Formula, Space group, System, Theory, Remark, Result
gray tin (elemental tin), -, "substitutional Al atom (AlSn), doped with 3.12% aluminum", hybrid DFT (HSE06), doubtful, electronic density of states near the Fermi level (within about 0.4 eV) 0.125 states/eV per atom
HfZrInAl, No. 99, "Fe incorporated on the Al sublattice (FeAl), 1-in-8 replacement", hybrid DFT (HSE06), -, electronic density of states near the Fermi level (within about 0.4 eV) 0.548 states/eV per atom; spin polarisation near the Fermi level 4.73 %; max. atomic spin moment m_s 3.128 μ_B